Computed values

PBEsol run on Hf6FeGa2 (P-62m), neutral Ga-on-Hf antisite (13-fold site), 27-atom cell, from the pure elements finished: formation energy = 0.46 eV
PET-OMat-S (machine-learned potential) run on ordered AlAs₀.₅Sb₀.₅ (C222), neutral vacancy on the Al sublattice (VAl) (site 1 of 2), relative to the pure elements, supercell of 24 atoms finished: formation energy = 2.97 eV
LDA run on ordered Cd₀.₄Zn₀.₆S (Cm), neutral vacancy on the Zn sublattice (VZn) (site 3 of 3), relative to the pure elements, supercell of 30 atoms (remark: doubtful: it includes the strain energy of another functional's geometry) finished: formation energy = 4.13 eV
r2SCAN run on calcium diantimonide (P2₁/m), neutral vacancy on the Sb sublattice (VSb) (8-fold site), 24-atom host supercell, Sb-rich regime (remark: doubtful: it includes the strain energy of another functional's geometry) finished: formation energy = 0.64 eV
r2SCAN+rVV10 run on Sn2S2SeTe (P3m1), neutral Se-on-S antisite (site 1 of 4), 36-atom cell, from the pure elements finished: formation energy = 0.17 eV
LDA run on nickel gallium sulfide (C2/m), neutral Ga self-interstitial (Gaᵢ), relative to the pure elements, supercell of 28 atoms (remark: doubtful: it includes the strain energy of another functional's geometry) finished: formation energy = 0.09 eV
PBE run on SnSi₂ (P3m1), neutral vacancy on the Sn sublattice (VSn) (site 2 of 2), 24-atom host supercell, Si-rich regime (remark: doubtful) finished: formation energy = 3.38 eV
PBE run on Mg3Zn5O8 (Cm), neutral O vacancy (site 4 of 6), 32-atom cell, from the pure elements finished: formation energy = 3.75 eV
PBEsol run on RuCuAl4 (R-3m), neutral Ru vacancy, 24-atom cell, from the pure elements finished: formation energy = 1.50 eV
r2SCAN run on HfTi₂TaSi₈ (Pm), neutral Ti-on-Si antisite defect (TiSi) (site 6 of 8), relative to the pure elements, supercell of 24 atoms finished: formation energy = 0.07 eV
PBEsol run on Al₂InGa₃Sb₆ (Cm), neutral In-on-Sb antisite defect (InSb) (site 3 of 4), relative to the pure elements, supercell of 36 atoms finished: formation energy = 1.56 eV
r2SCAN+rVV10 run on Al₁₀Sb₅PAs₄ (P1), neutral Al self-interstitial (Alᵢ), relative to the pure elements, supercell of 40 atoms (remark: doubtful: it includes the strain energy of another functional's geometry) finished: formation energy = 2.88 eV
PBEsol run on BiSbSeTe2, neutral Bi-on-Se antisite in a sheet, 20-atom cell, from the pure elements finished: formation energy = 1.92 eV
PET-MAD-S 1.6 (machine-learned potential) run on MgPbO₂ (P4mm), neutral vacancy on the Pb sublattice (VPb) (site 1 of 3), relative to the pure elements, supercell of 24 atoms (remark: doubtful: it includes the strain energy of another functional's geometry) finished: formation energy = 3.84 eV
PBEsol run on ordered RuGe₀.₂₅Si₀.₇₅ (R3), neutral vacancy on the Ge sublattice (VGe), relative to the pure elements, supercell of 32 atoms finished: formation energy = 2.54 eV
r2SCAN run on ZrTi3Si8 (Amm2), neutral Ti-on-Si antisite (next to 4 Si, 2 Ti and 2 Zr), 36-atom cell, from the pure elements finished: formation energy = 1.27 eV